Simulation summary

Q: What does r²SCAN give for aluminum arsenide (#216) (in shear on (111) along [11-2], other stresses relaxed)?
A: The E_strain at shear strain γ = 21% is 90.6 meV/atom, the E_strain at shear strain γ = 24.5% is 118.4 meV/atom, the E_strain at shear strain γ = 28% is 148.4 meV/atom, the E_strain at shear strain γ = 31.5% is 180.5 meV/atom, the E_strain at shear strain γ = 35% is 214.0 meV/atom and the E_strain at shear strain γ = 38.5% is 248.6 meV/atom.

Task: estimate the r²SCAN result for ZrO2 (P42/nmc) (tetragonal structure, in tension along [001], other stresses relaxed).
Answer: deformation energy ΔE at 1% strain in tension 1.0 meV/atom and deformation energy ΔE at 2.5% strain in tension 5.7 meV/atom

Task: estimate the r²SCAN result for STO (#221) (cubic perovskite structure, in shear on (001) along [110], other stresses relaxed) (remark: in r2SCAN the structure is unstable, or nearly so, even before it's strained).
Answer: E_strain at shear strain γ = 1.4% 0.9 meV/atom, E_strain at shear strain γ = 3.5% 5.6 meV/atom, E_strain at shear strain γ = 7% 22.3 meV/atom, E_strain at shear strain γ = 10.5% 50.3 meV/atom, E_strain at shear strain γ = 14% 89.5 meV/atom and E_strain at shear strain γ = 17.5% 139.7 meV/atom

Task: estimate the r²SCAN result for tungsten disilicide (#139) (C11b structure, in compression along [100], other stresses relaxed) (remark: past the first instability in r2SCAN).
Answer: strain energy at 12% compressive strain 278.9 meV/atom, strain energy at 14% compressive strain 378.6 meV/atom and strain energy at 14.5% compressive strain 404.8 meV/atom

Task: estimate the r²SCAN result for Ru (P63/mmc) (in tension along [0001], other stresses relaxed) (remark: past the first instability in r2SCAN).
Answer: deformation energy ΔE at 7.5% strain in tension 119.6 meV/atom, deformation energy ΔE at 10% strain in tension 201.2 meV/atom, deformation energy ΔE at 12.5% strain in tension 296.4 meV/atom, deformation energy ΔE at 15% strain in tension 399.9 meV/atom, deformation energy ΔE at 17.5% strain in tension 506.0 meV/atom and deformation energy ΔE at 20% strain in tension 610.6 meV/atom

Q: What does r²SCAN give for an ordered alloy formed by replacing 1 out of every 6 Al atoms with B in aluminum nitride (#186) (wurtzite structure, neutral Al5BN6 cell of symmetry P31m, in shear on (10-10) along [-12-10], other stresses relaxed)?
A: The E_strain at shear strain γ = 19.2% is 140.6 meV/atom and the E_strain at shear strain γ = 20.1% is 151.0 meV/atom.

Task: estimate the r²SCAN result for silicon carbide (#186) (4H polytype, in shear on (0001) along [2-1-10], other stresses relaxed).
Answer: E_strain at shear strain γ = 1.4% 1.1 meV/atom, E_strain at shear strain γ = 3.5% 6.8 meV/atom, E_strain at shear strain γ = 7% 27.0 meV/atom, E_strain at shear strain γ = 10.5% 60.2 meV/atom, E_strain at shear strain γ = 14% 105.2 meV/atom and E_strain at shear strain γ = 17.5% 160.8 meV/atom

Task: estimate the r²SCAN result for germanium (#227) (in compression along [100], other stresses relaxed).
Answer: strain energy at 12% compressive strain 95.0 meV/atom, strain energy at 14% compressive strain 124.3 meV/atom, strain energy at 16% compressive strain 155.6 meV/atom, strain energy at 18% compressive strain 187.8 meV/atom, strain energy at 20% compressive strain 220.9 meV/atom and strain energy at 22% compressive strain 254.0 meV/atom